Calculated properties

| Compound | Case | Theory | Remark | In 1s XPS binding energy shift (initial-state approximation) referenced to the mean of all In sites in the defect-free film [eV] | ΔEB(In 1s, initial state) with respect to the same site in the defect-free cell [eV] |
|---|---|---|---|---|---|
| amorphous InGaZnO4 cooled from the melt at 3 K/ps | In atom (bonded to 5 O; to 6 O without the defect; 3.77 Å from the defect) at an O vacancy holding two H (charge +2; as one H on metal and a hydroxyl; the missing O was bonded to 2 In, 1 Ga and 1 Zn; nearest metals Ga at 1.9 Å, Zn at 2.1 Å, In at 2.3 Å, In at 2.5 Å and Zn at 3.3 Å) | r²SCAN | not checked against measurements; a learned potential made the glass; without the cell's charged background, about 0.2 eV higher per unit of positive charge; with the core hole its sign may differ | 0.11 | 0.28 |